Simulation summary

At the DFT (r2SCAN) level, Sr3Ti2PbO9 (P-3m1) shows a calculated E_g of 2.83 eV.